Simulation summary

According to r2SCAN+rVV10, Bi2Sn2Te3 [#166] has a computed electronic band gap of 0.00 eV.